Q: What does HSE06 hybrid DFT give for interstitial O near SiO2 on the (0001) and (000-1) faces of 4H-SiC (2.0 Å into the amorphous SiO2 from interface 2, the C face, (000-1), of 4H-SiC against SiO2, bonded to 1 O + 1 Si at charge 0, bonded to 2 Si at charge -2) (remark: one site in one model; its rebonding leaves an atom further out short of a bond; its depth differs with its charge; this method missed its lab check)?
A: The isotropic C-13 hyperfine coupling of the atom with the most spin at charge state -1 is 106.0 MHz.